Calculated properties

HSE06 run on Al2SiO5 in C2/c, monoclinic (remark: with a line 90% as strong at 278 cm⁻¹) finished: HSE06 main Raman peak position in the region above 50 cm⁻¹ = 833 cm⁻¹
HSE06+D3 run on (CH3Cl)2(Cl2) in P-1, triclinic (remark: relaxed again to an a axis 17% shorter than its try's) finished: HSE06 main Raman peak position in the region above 50 cm⁻¹ = 520 cm⁻¹, highest zone-centre vibrational wavenumber from HSE06, excluding the LO shift = 3215 cm⁻¹